Simulation summary

Lu<sub>2</sub>ScGaO<sub>6</sub> (space group P2<sub>1</sub>/c) | r2SCAN | shear modulus 91 GPa | Young's modulus 236 GPa
V<sub>6</sub>Si<sub>2</sub>O<sub>13</sub> (space group P-1) | r²SCAN+U | shear modulus 73 GPa | Young's modulus 193 GPa
Pd5CuCd3 (space group I4mm) | r2SCAN | shear modulus 42 GPa | Young's modulus 114 GPa
Mo4N3H (space group P63/mmc) | PBEsol | shear modulus 210 GPa | Young's modulus 526 GPa
La3Co2NbO9 (space group P21/c) | r²SCAN+U | shear modulus 64 GPa | Young's modulus 168 GPa
YZrTiN<sub>3</sub> (space group P3m1) | PBEsol | shear modulus 154 GPa | Young's modulus 379 GPa
MoOs<sub>6</sub> (space group P6<sub>3</sub>/m) | r2SCAN | shear modulus 249 GPa | Young's modulus 618 GPa
Mg<sub>9</sub>HfV<sub>3</sub>O<sub>14</sub> (space group Pm) | r²SCAN+U | shear modulus 107 GPa | Young's modulus 258 GPa
OsBeGe (space group Fdd2) | r2SCAN | shear modulus 136 GPa | Young's modulus 340 GPa
BaAg2P4 (space group Fddd) | r²SCAN+rVV10 | shear modulus 30 GPa | Young's modulus 79 GPa
Ca<sub>4</sub>Ta<sub>3</sub>NbN<sub>8</sub> (space group P6<sub>3</sub>/mmc) | r2SCAN | shear modulus 135 GPa | Young's modulus 336 GPa
Bi<sub>2</sub>Mo<sub>3</sub>Te<sub>3</sub> (space group C2/m) | r²SCAN+rVV10 | shear modulus 12 GPa | Young's modulus 32 GPa
Rb<sub>2</sub>O<sub>2</sub> (space group Immm) | r2SCAN | shear modulus 11 GPa | Young's modulus 29 GPa
LuGa3 (space group Pm-3m) | PBEsol | shear modulus 42 GPa | Young's modulus 107 GPa
MnV3Cl8 (space group P-3m1) | r²SCAN+U+rVV10 | shear modulus 14 GPa | Young's modulus 35 GPa
In<sub>4</sub>Ga<sub>4</sub>GeSiTe<sub>8</sub> (space group P-4) | r²SCAN+rVV10 | shear modulus 20 GPa | Young's modulus 51 GPa
Rb<sub>5</sub>SnP<sub>3</sub> (space group Pnma) | r2SCAN | shear modulus 7 GPa | Young's modulus 19 GPa
FeCrF<sub>6</sub> (space group P312) | r²SCAN+U | shear modulus 50 GPa | Young's modulus 124 GPa
Zr<sub>6</sub>TiN<sub>6</sub>H<sub>2</sub> (space group R3m) | r2SCAN | shear modulus 135 GPa | Young's modulus 341 GPa
SiAsH (space group R3m) | r²SCAN+rVV10 | shear modulus 19 GPa | Young's modulus 46 GPa
LiSr(CN<sub>2</sub>)(OCN) (space group Cmcm) | r2SCAN | shear modulus 11 GPa | Young's modulus 31 GPa
HgMoAs<sub>2</sub>Se<sub>2</sub> (space group P3m1) | r²SCAN+rVV10 | shear modulus 21 GPa | Young's modulus 53 GPa
LiCuO<sub>2</sub> (space group R-3m) | r²SCAN+U | shear modulus 82 GPa | Young's modulus 204 GPa
Ca2(O2)Cl2 (space group C2/m) | r²SCAN+rVV10 | shear modulus 15 GPa | Young's modulus 38 GPa
Mg<sub>4</sub>MnO<sub>5</sub> (space group R-3m) | r²SCAN+U | shear modulus 116 GPa | Young's modulus 282 GPa
Li<sub>3</sub>YP<sub>2</sub> (space group P-3m1) | r²SCAN+rVV10 | shear modulus 57 GPa | Young's modulus 134 GPa
Sc<sub>3</sub>SnB (space group Pm-3m) | r2SCAN | shear modulus 75 GPa | Young's modulus 175 GPa
Zn<sub>2</sub>Ge<sub>5</sub>N<sub>8</sub> (space group P-42m) | r2SCAN | shear modulus 102 GPa | Young's modulus 257 GPa
Tl4BaTe3 (space group I4/mcm) | r²SCAN+rVV10 | shear modulus 12 GPa | Young's modulus 32 GPa
Th<sub>6</sub>Ni<sub>5</sub>Bi<sub>8</sub> (space group I-4) | r2SCAN | shear modulus 56 GPa | Young's modulus 140 GPa
InWO<sub>4</sub> (space group Cmmm) | r²SCAN+U | shear modulus 92 GPa | Young's modulus 241 GPa
IrPt<sub>3</sub>Cu<sub>4</sub>As (space group Amm2) | r2SCAN | shear modulus 53 GPa | Young's modulus 146 GPa